Calculations on Nb on C's site in 4H-SiC in P63mc (4H polytype, quasi-cubic (k) C site, charge +1, Nb relaxed off the site, no free-carrier scattering, 1e20 defects/cm³) with PBEsol (partly with r2SCAN force constants) + T-matrix and Boltzmann transport (remark: the same calculation in r2SCAN missed its lab check on dopants that give free carriers; the defect's scattering is probably a little low; from a small supercell, whose images affect the defect strongly) yield a mean phonon-defect scattering rate from the force-constant change alone (2 THz) of 0.38 ns⁻¹, a mean phonon-defect scattering rate from the force-constant change alone (3 THz) of 2.0 ns⁻¹, a mean phonon-defect scattering rate from the force-constant change alone (4 THz) of 8.0 ns⁻¹, a mean phonon-defect scattering rate from the force-constant change alone (6 THz) of 130 ns⁻¹, a mean phonon-defect scattering rate from the force-constant change alone (8 THz) of 180 ns⁻¹ and a mean phonon-defect scattering rate from the force-constant change alone (12 THz) of 210 ns⁻¹.